First-principles data

Calculations on [VF4(H2O)2] (solvent: water) (octahedral, one unpaired electron) with B3LYP-D4/C-PCM with 12 explicit outer waters yield a mean length of the V–F bonds of 1.806 angstrom, a mean V–O(H2O) bond length of 2.064 angstrom, a no. of H-bonds donated to outer H₂O of 4 and a H-bond count with outer waters (solute as acceptor) of 3.
Calculations on aqueous [VO2F2]⁻ (tetrahedral, singlet) with B3LYP-D4/C-PCM with 12 explicit outer waters yield a mean length of the V–F bonds of 1.796 angstrom, an average V–O(oxo) bond length of 1.615 angstrom, a no. of H-bonds donated to outer H₂O of 0.00 and a H-bond count with outer waters (solute as acceptor) of 7.
With B3LYP-D4/C-PCM with 12 explicit outer waters, we obtain for [VOF3(H2O)2] (solvent: water) (six-coordinate octahedral, total spin 0) a mean length of the V–F bonds of 1.812 angstrom, an average V–O(oxo) bond length of 1.568 angstrom, a mean V–O(H2O) bond length of 2.158 angstrom, a no. of H-bonds donated to outer H₂O of 4 and a H-bond count with outer waters (solute as acceptor) of 4.
With B3LYP-D4/C-PCM with 12 explicit outer waters, we obtain for [VOF2(OH)(H2O)2] (solvent: water) (six-coordinate octahedral, total spin 0) (remark: a species may have a lower form) a mean length of the V–F bonds of 1.849 angstrom, an average V–O(oxo) bond length of 1.575 angstrom, a d_avg(V–OH) of 1.755 angstrom, a mean V–O(H2O) bond length of 2.248 angstrom, a no. of H-bonds donated to outer H₂O of 5 and a H-bond count with outer waters (solute as acceptor) of 5.